crystal; space group; functional; phonon free energy F_ph(50 K) [meV atom⁻¹]; phonon free energy F_ph(100 K) [meV atom⁻¹]; phonon free energy F_ph(200 K) [meV atom⁻¹]; phonon free energy F_ph(298 K) [meV atom⁻¹]; phonon free energy F_ph(600 K) [meV atom⁻¹]; phonon free energy F_ph(1000 K) [meV atom⁻¹]
Na₂CoGeO₄; Pmn2₁; r2SCAN+U; 63; 61; 51; 34; -58; -234
YF₃; P6₃/m; r2SCAN meta-GGA; 52; 51; 41; 23; -72; -255
Cs₄MnSe₄; Ccce; r2SCAN+rVV10; 14; 3; -33; -82; -274; -590
CoRuF6; R-3; r2SCAN+U; 55; 53; 41; 21; -78; -267
Ba2Lu2O5; Ima2; r2SCAN meta-GGA; 46; 42; 26; 1; -116; -328
Rb₂GeSi₃O₉; P6₃/m; r2SCAN meta-GGA; 85; 84; 75; 59; -20; -178
Ag₂HgSnS₄; I4̄2m; r2SCAN+rVV10; 28; 20; -6; -44; -201; -468
Y₂HfS₅; Pnma; r2SCAN meta-GGA; 38; 35; 20; -5; -124; -340
beta-K2SO4-type Tl₂SeO₄; -; r2SCAN meta-GGA; 49; 42; 16; -19; -164; -411
LaYCu₂O₂Se₂; P4mm; r2SCAN meta-GGA; 36; 31; 11; -19; -153; -390
RbZn₄As₂P; P4/mmm; r2SCAN meta-GGA; 24; 18; -8; -44; -200; -466
V₃GeC; Cmcm; r2SCAN meta-GGA; 59; 58; 48; 31; -61; -239
TlF₃; Pnma; r2SCAN meta-GGA; 43; 40; 25; 1; -115; -326
CaPdF₆; P3̄1c; r2SCAN meta-GGA; 55; 52; 39; 18; -86; -281
CoTi₂O₂(PO₄)₂; P2₁/c; r2SCAN+U; 89; 88; 81; 69; -2; -148
Ho₆Zn₂₃; Fm3̄m; r2SCAN meta-GGA; 24; 19; -4; -38; -188; -446
Hf₆O; R3̄; r2SCAN meta-GGA; 29; 25; 3; -29; -171; -418
MgNiP₂O₇; C2; r2SCAN+U; 93; 92; 85; 72; 1; -144
ErBO3; C2/c; r2SCAN meta-GGA; 95; 94; 87; 74; 6; -136
Na₆ZnS₄; P6₃mc; r2SCAN meta-GGA; 32; 28; 10; -18; -149; -382
Ba₂SrTe₃; P3̄m1; r2SCAN+rVV10; 15; 6; -26; -71; -251; -551
AgCoCr₄Se₈; F4̄3m; r2SCAN meta-GGA; 31; 27; 8; -21; -155; -392
WAl₄; Cm; r2SCAN meta-GGA; 46; 44; 32; 11; -94; -291
Tl2Sc2TeS6; C2/m; r2SCAN+rVV10; 31; 26; 4; -28; -169; -416